Calculated properties

As vacancy near the Al2O3/GaAs(001) interface with As termination, 3.6 Å into the GaAs from interface 1, the upper As-terminated (001) face of GaAs against Al2O3, at a site bonded to 4 Ga | HISS (remark: one site in one model; one charge is only metastable; includes a wider rearrangement of the stack; the defect moves or rebonds away from this site; the same calculation in HSE06 missed its lab check) | energy of the +2/+1 transition level relative to the valence-band edge of GaAs -0.25 eV
O replacing a dangling-bond As atom whose three back-bonds go to Ga, near the HfO2/GaAs(110) interface, depth 1.1 Å in GaAs, interface 2 = lower (110) GaAs face meeting HfO2 | HSE06 hybrid DFT (remark: one site in one model; the defect moves or rebonds away from this site; includes a wider rearrangement of the stack; this method missed its lab check) | energy of the 0/-2 transition level relative to the valence-band edge of GaAs 0.64 eV